Computed values

- SrMg2As2 [I4/mmm]: DFT (r2SCAN) hole mass (harmonic mean over directions) 0.435 m_e, median energy of the optical transitions 4.097 eV
- NaCuAsO4 [I-4]: DFT (r2SCAN) lowest optical phonon at the zone centre (negative if imaginary) 102.3 cm⁻¹
- ZrSn$_{3}$S$_{6}$Se$_{2}$ [C2/m, monoclinic]: DFT (PBEsol) formation energy -0.63 eV per atom
- HgGeSe [P3m1, trigonal]: DFT (PBEsol) lowest optical phonon at the zone centre (negative if imaginary) 67.21 cm⁻¹
- LaCa4Mg [P4/mmm]: SevenNet-0 (machine-learned potential) shear modulus (Hill average) 7.38 GPa, Young's modulus (Hill average) 19.58 GPa, elastic constant C11 27.20 GPa, elastic constant C12 11.94 GPa, elastic constant C13 16.21 GPa, elastic constant C33 27.26 GPa
- NbWMo$_{2}$ [P4/mmm, tetragonal]: r2SCAN+rVV10 volume 16.2 Å³ per atom
- antifluorite dimagnesium germanide: DFT (r2SCAN) (remark: without LO-TO splitting) highest zone-center phonon 264 cm⁻¹
- RbTlPdF$_{3}$Br [Pm, monoclinic], +2% (001) biaxial strain: DD-r2SCANH calculated smallest direct gap 4.626 eV
- Sr2PtZn [Amm2]: PET-OMAD-S (machine-learned potential) bulk modulus 38 GPa
- ordered Sr$_{0.5}$Ca$_{0.5}$O [P4/mmm, tetragonal]: DFT (r2SCAN) density 4.253 g/cm³, mean distance to the nearest neighbour 2.497 Å, mean distance from Sr to its 6 nearest neighbours 2.498 Å, mean distance from Ca to its 6 nearest neighbours 2.498 Å
- TlGaF$_{4}$ [P4/mmm, tetragonal]: DD-RSH-CAM calculated band gap 7.52 eV
- ordered Cd$_{0.6}$Hg$_{0.4}$S$_{0.8}$Te$_{0.2}$ [Imm2, orthorhombic], +3% (100) biaxial strain: Stillinger-Weber (force field) lowest optical phonon at the zone centre (negative if imaginary) 42.70 cm⁻¹
- tantalum(III) nitride [P$\bar{6}$2m, hexagonal], at p = 8 GPa: DFT (r2SCAN) density of states within about 0.2 eV of the Fermi level 0.082 states/eV per atom
- NiAl [P213]: HISS calculated band gap 0.00 eV; vs experiment: NiAl (CsCl structure, Pm-3m): band gap = 0 eV (metallic, no gap)
- PtIr$_{2}$Cu$_{3}$ [P$\bar{6}$m2, hexagonal]: DFT (PBEsol) density of states within about 0.2 eV of the Fermi level 1.087 states/eV per atom, shear modulus (Hill average) 89.35 GPa, Young's modulus (Hill average) 239.8 GPa, elastic constant C11 442.3 GPa, elastic constant C12 211.7 GPa, elastic constant C13 152.8 GPa
- NaLiMgSe2 [P3m1]: PET-MAD-S 1.6 (machine-learned potential) mean lattice thermal conductivity at 300 K 2.792 W/(m K), lattice thermal conductivity across the c axis at 300 K 3.468 W/(m K), lattice thermal conductivity along the c axis at 300 K 1.440 W/(m K), mean lattice thermal conductivity at 300 K with a single isotope of each element 2.837 W/(m K)
- ordered Rb$_{2}$Te$_{0.5}$Se$_{0.5}$ [P4/mmm, tetragonal]: SevenNet-0 (machine-learned potential) elastic constant C44 4.26 GPa, Poisson's ratio (Hill average) 0.323, longitudinal speed of sound in a polycrystal 2.464 km/s, transverse speed of sound in a polycrystal 1.261 km/s, elastic Debye temperature 115.1 K
- Nb2AuC [P63/mmc]: r2SCAN+SOC volume 14.9 Å³ per atom
- Y$_{2}$GaSb$_{4}$ [P$\bar{4}$m2, tetragonal]: WC density of states within about 0.2 eV of the Fermi level 0.376 states/eV per atom
- SrMgCdAs$_{2}$O$_{8}$ [R3, rhombohedral]: DFT (r2SCAN) calculated band gap 3.40 eV
- Pb3STe2 [P-3m1]: HISS calculated band gap 1.09 eV
- KInC$_{2}$O$_{6}$ [R$\bar{3}$, rhombohedral], +0.8% (0001) biaxial strain: GW (G0W0@HSE06) calculated band gap 7.05 eV
- HfTi$_{2}$Cu$_{2}$NiAl$_{3}$ [Amm2, orthorhombic]: DFT (PBEsol) lowest optical phonon at the zone centre (negative if imaginary) 125.0 cm⁻¹, electron-phonon coupling constant λ 0.236, electrons' mean free path at 300 K 4.652 nm
- ordered CdSe$_{0.5}$Te$_{0.5}$ [I$\bar{4}$2d, tetragonal], at p = 2 GPa: DFT (LDA) volume 29.4 Å³ per atom